wurtzite GaN, vacancy–Sc defect pair (VGa–ScGa), charge 0, spin 3/2, about Cs symmetry, nucleus: Sc with 4 N at 1.99 to 2.11 Å, part of the defect, 4.63 Å from the atom with the most spin by HSE06 (remark: transition-metal guests' couplings missed their lab check) -> isotropic ⁴⁵Sc hyperfine coupling a -0.21 MHz, axial ⁴⁵Sc hyperfine coupling b (A∥ = a + 2b) 0.78 MHz
ferroelectric orthorhombic HfO2, H–Sc defect pair (H_i–Sc_Hf), charge -1, spin 1/2, about C1 symmetry, nucleus: Sc with 7 O at 2.11 to 2.31 Å and 1 H at 2.39 Å, part of the defect, 2.39 Å from the atom with the most spin by DD-PBE0 on HSE06 geometries (remark: transition-metal guests' couplings missed their lab check; this charge is never the stable one; the electron may be partly the host's own) -> isotropic ⁴⁵Sc hyperfine coupling a -3.77 MHz, axial ⁴⁵Sc hyperfine coupling b (A∥ = a + 2b) -0.51 MHz